Simulation summary

crystal & system & method & remark & infrared band strength per cell for out-of-plane polarisation [km/mol] \\
\hline
α-cristobalite SiO2(101) with 4.9 single silanols per nm² & band of the O-H stretch of OH bonded to Hf and Zr (one mode per cell) at the reacting site after the step Zr-O-H* + HfCl4 → Zr-O-HfCl3* + HCl (earlier: ZrCl4 binds at O-H and loses Cl as HCl, then H2O replaces the grafted group's Cl with OH, releasing HCl (three times)), 1.6 nm² cell & r²SCAN+rVV10 & not checked against measurements; the product may have lower forms & 1.9 \\